| formula | space group | system | method | remark | result |
|---|---|---|---|---|---|
| CoFe3In4O12 | P63/mmc | - | r2SCAN+U | - | shear modulus 76 GPa; Young's modulus 200 GPa |
| SrCaScO3Cl | P4/nmm | - | r2SCAN+rVV10 | - | volume 16.0 Å³ per atom |
| CuNi4O5 | C2/m | - | r2SCAN+U | - | bulk modulus 201 GPa |
| Ti4Mn4N | P4/mmm | - | r2SCAN+DMFT at 600 K with a fixed double counting, paramagnetic | - | paramagnet's gap by DMFT 0.0 eV; largest instantaneous local moment along one axis by DMFT 2.13 μB; paramagnet's largest lasting local moment along one axis by DMFT 0.61 μB |
| AcMnN2 | I-42d | - | r2SCAN | - | energy of formation -0.80 eV per atom |
| Ga2Ge3N4 | P-1 | - | r2SCAN | - | net moment 0.00 μB per atom |
| PdOsS3 | P63/mmc | - | r2SCAN+rVV10 | - | volume 17.8 Å³ per atom |
| Al2Ge2O7 | C2/c | - | r2SCAN | - | net moment 0.00 μB per atom |
| ScMn7Co16Si8 | Fm-3m | - | r2SCAN | - | energy of formation -0.49 eV per atom |
| ScCoBi7 | R3m | - | r2SCAN+rVV10 | - | largest atomic moment 1.08 μB; magnetisation 0.04 T; size of the spin polarisation at Fermi level 52 %; lead of parallel spins over the best other order 7 meV per magnetic atom |
| Na4Ni2O3 | Pmm2 | - | r2SCAN | the magnetic order is undecided | largest atomic moment 0.90 μB; magnetisation 0.18 T; lead of parallel spins over the best other order 1 meV per magnetic atom |
| Hf2WO7 | P-1 | - | r2SCAN+rVV10 | - | density 8.90 g/cm³; energy above competing phases 41 meV/atom; cohesive energy 7.38 eV/atom |
| BaMgVF6 | P2/m | - | r2SCAN+U | - | volume 13.5 Å³ per atom |
| Lu2ZrO5 | P1 | - | r2SCAN | - | volume 13.0 Å³ per atom |
| Mn5Si3C | P63/mcm | u: 8.5, j: 0.99, double counting: fixed, bands: r2scan, kelvin: 780 | r2SCAN+DMFT at 780 K with U = 8.5 eV, J = 0.99 eV and a fixed double counting | - | magnetic ions' share of the states at the poorer edge of the gap by DMFT, taken as 0 if there is no gap or a wide band sets it 0.00 % |
| Lu3GaC | Pm-3m | - | PBEsol | - | density 10.02 g/cm³; energy above competing phases -73 meV/atom; states at Fermi level 0.10 per eV per atom |
| Y2Sc2ZrP3 | P21/m | - | r2SCAN | - | density 4.64 g/cm³; energy above competing phases 74 meV/atom; cohesive energy 5.33 eV/atom; states at Fermi level 0.58 per eV per atom |
| FeInTeO6 | P-421m | - | r2SCAN | - | energy of formation -1.48 eV per atom |
| Mn2Rh2S5 | P63/mmc | - | r2SCAN+rVV10 | - | density 5.27 g/cm³; energy above competing phases 187 meV/atom; cohesive energy 4.44 eV/atom; states at Fermi level 0.57 per eV per atom |
| Al2V3SiO8 | Amm2 | - | r2SCAN+U | - | density 4.39 g/cm³; energy above competing phases 47 meV/atom |
| SrScCoRuAg | P21/m | - | r2SCAN | - | energy of formation -0.24 eV per atom |
| Pd13S2 | P-1 | - | r2SCAN | - | volume 15.4 Å³ per atom |
| Hf3BN5 | P21/c | - | r2SCAN+rVV10 | - | energy of formation -1.76 eV per atom |
| Li5BO4 | Pbca | - | r2SCAN | - | density 2.34 g/cm³; energy above competing phases 44 meV/atom; cohesive energy 4.79 eV/atom |